Computed values

Sc3Zr (P63/mmc), (0001) surface, 10.1 Å film / r²SCAN / average nearest-neighbor distance ⟨dNN⟩: 3.067 angstrom / film thickness (nucleus to nucleus): 7.585 angstrom / shortest interatomic distance d_min: 3.054 angstrom
LaC8 (10-11) (P6/mmm), 6.3 Å thick film / r²SCAN / average nearest-neighbor distance ⟨dNN⟩: 1.530 angstrom / film thickness (nucleus to nucleus): 4.215 angstrom / shortest interatomic distance d_min: 1.418 angstrom
Ti5MoMn6 (001) (Immm), 6.2 Å thick film / PBEsol / average nearest-neighbor distance ⟨dNN⟩: 2.500 angstrom / film thickness (nucleus to nucleus): 4.318 angstrom / shortest interatomic distance d_min: 2.448 angstrom
CaAgF4 (I41/a), (001) surface, 10.1 Å film / r²SCAN / average nearest-neighbor distance ⟨dNN⟩: 2.118 angstrom / film thickness (nucleus to nucleus): 8.556 angstrom / shortest interatomic distance d_min: 2.039 angstrom
RuAgCu2 (11-20) (P3m1), 8.0 Å thick film / PBEsol / average nearest-neighbor distance ⟨dNN⟩: 2.479 angstrom / film thickness (nucleus to nucleus): 7.114 angstrom / shortest interatomic distance d_min: 2.399 angstrom
Na3Sr3Sb2Bi (10-10) (P-62m), 7.1 Å thick film / HSE06 / average nearest-neighbor distance ⟨dNN⟩: 3.142 angstrom / film thickness (nucleus to nucleus): 5.714 angstrom / shortest interatomic distance d_min: 3.065 angstrom
AgCuTl2Cl6 (100) (I4/mmm), 6.9 Å thick film / r²SCAN / average nearest-neighbor distance ⟨dNN⟩: 2.460 angstrom / film thickness (nucleus to nucleus): 6.546 angstrom / shortest interatomic distance d_min: 2.204 angstrom
CaIr4Si2 (001) (P4_2/mnm), 9.6 Å thick film / r²SCAN / average nearest-neighbor distance ⟨dNN⟩: 2.461 angstrom / film thickness (nucleus to nucleus): 7.640 angstrom / shortest interatomic distance d_min: 2.313 angstrom
ZnAlSbTe (11-20) (R3m), 6.5 Å thick film / HSE06 / average nearest-neighbor distance ⟨dNN⟩: 2.625 angstrom / film thickness (nucleus to nucleus): 4.898 angstrom / shortest interatomic distance d_min: 2.604 angstrom
CrSnO4 (100) (I-4m2), 3.8 Å thick film / r²SCAN / average nearest-neighbor distance ⟨dNN⟩: 1.864 angstrom / film thickness (nucleus to nucleus): 3.542 angstrom / shortest interatomic distance d_min: 1.700 angstrom
NiCu3Al (11-20) (R3m), 6.5 Å thick film / PBEsol / average nearest-neighbor distance ⟨dNN⟩: 2.426 angstrom / film thickness (nucleus to nucleus): 5.766 angstrom / shortest interatomic distance d_min: 2.292 angstrom
YSc2In2N5 (I4/mmm), (110) surface, 7.0 Å film / r²SCAN / average nearest-neighbor distance ⟨dNN⟩: 2.252 angstrom / film thickness (nucleus to nucleus): 4.910 angstrom / shortest interatomic distance d_min: 2.167 angstrom